LDA predicts that Se on the B site (Se<sub>B</sub>) in Mg<sub>3</sub>BN<sub>3</sub> in P6<sub>3</sub>/mmc (x_Se = 25%) (remark: doubtful) has a cell spin magnetic moment of 0.040 μB and a largest single-site spin moment (m<sub>max</sub>) of 0.009 μB.

PBEsol predicts that Rh on the Zn site (Rh<sub>Zn</sub>) (site 2 of 3) in 6H-ZnS in P6<sub>3</sub>mc (1 out of 18) has a cell spin magnetic moment of 2.999 μB and a largest single-site spin moment (m<sub>max</sub>) of 1.572 μB.

r2SCAN gives a neutral native Mn interstitial (Mn<sub>i</sub>) in Cs<sub>2</sub>MnCl<sub>6</sub> in Fm-3m (supercell size: 36 atoms) a cell spin magnetic moment of 19 μB and a largest single-site spin moment (m<sub>max</sub>) of 4.164 μB.

r²SCAN+D3(BJ)-ATM gives Sb substituting for Hf in NaLaHf2O6 in Imm2 (1 in 8) (remark: doubtful: the moment doesn't fit the electron count, so bands are partly filled on this k-mesh) a cell spin magnetic moment of 0.778 μB and a largest single-site spin moment (m<sub>max</sub>) of 0.165 μB.

r²SCAN+rVV10 gives Nb on the Ti site (Nb<sub>Ti</sub>) in NiCr<sub>2</sub>TiO<sub>6</sub> in R3 (1 out of 4) a cell spin magnetic moment of 17 μB and a largest single-site spin moment (m<sub>max</sub>) of 2.612 μB.

r²SCAN+rVV10 predicts that Fe on the Mn site (Fe<sub>Mn</sub>) in RaMn<sub>2</sub>O<sub>3</sub> in C2/m (1 out of 12) has a cell spin magnetic moment of 1 μB and a largest single-site spin moment (m<sub>max</sub>) of 4.126 μB.

mBEEF predicts that a neutral Zn vacancy (site 6 of 7) in HgZn7S6Se2 in P3m1 (48-atom cell) (remark: doubtful: the moment doesn't fit the electron count, so bands are partly filled on this k-mesh) has a cell spin magnetic moment of 0.743 μB and a largest single-site spin moment (m<sub>max</sub>) of 0.069 μB.

HSE06 predicts that Au substituting for Fe in FeV2O4 in Fd-3m (1 in 4) has a cell spin magnetic moment of 3 μB and a largest single-site spin moment (m<sub>max</sub>) of 4.030 μB.